Calculated properties

- Ca2Rh in I4/mmm: SCAN density of states within about 0.2 eV of the Fermi energy 0.506 states/eV per atom, Fermi velocity averaged over the Fermi surface 6.164 10⁵ m/s
- SrCaZnGa in F-43m: HSE06 (remark: without LO-TO splitting) highest-frequency Γ mode without LO–TO splitting 160 cm-1
- Ga₅P₃Sb₂ in R3m, -0.8% [112̄0] uniaxial strain: PBEsol strain energy E_s 0.454 meV per atom, uniaxial stress (tension positive) -0.799 GPa
- Zn₂LaSi₂ in P4/mmm: SCAN+rVV10 V/N 18.3 A^3/atom
- CaZrN₂ in R3̄m: PBEsol lowest zone-center optical phonon frequency (negative if imaginary) 145.3 cm-1, directionally averaged lattice thermal conductivity κ_L at 300 K 14.16 W/m·K, lattice thermal conductivity perpendicular to the c axis at 300 K 16.27 W/m·K, lattice thermal conductivity κ_L along c at 300 K 9.943 W/m·K, directionally averaged lattice thermal conductivity at 300 K without isotope scattering 14.59 W/m·K
- CsKRb2Te2 in P-3m1: PET-OMAD-S (machine-learned potential) (remark: without LO-TO splitting) highest-frequency Γ mode without LO–TO splitting 109 cm-1
- W₃Cr₅ in P4/mmm, fixed V₃Cr₅ cell: HISS+SOC density of states within about 0.2 eV of the Fermi energy 0.333 states/eV per atom
- Zr2RuGe in P21/m: SevenNet-0 (machine-learned potential) lowest zone-center optical phonon frequency (negative if imaginary) 61.75 cm-1
- Cs₂NaIrCl₆ in Fm3̄m, +1.6% [110] uniaxial strain: HSE06 computed minimum vertical band gap 3.063 eV
- YNbSn in P4/nmm: PBEsol (remark: doubtful: the cell is unstable against strain in DFT) single-crystal elastic constant C11 89.75 GPa, single-crystal elastic constant C12 132.1 GPa, single-crystal elastic constant C13 68.68 GPa, single-crystal elastic constant C33 174.9 GPa, single-crystal elastic constant C44 50.38 GPa
- B-Ta₂O₅ in C2/c: r2SCAN enthalpy of formation -3.09 eV atom⁻¹ [experimental value: Ta2O5 (phase not stated): formation enthalpy -489 kcal/mol (298 K)]
- Ca2AuO2Br in R-3m: r2SCAN lowest zone-center optical phonon frequency (negative if imaginary) 71.84 cm-1, mean high-frequency relative permittivity 4.031, zero-frequency electronic refractive index (directional average) 2.008, optical anisotropy Δn (n_e − n_o) -0.039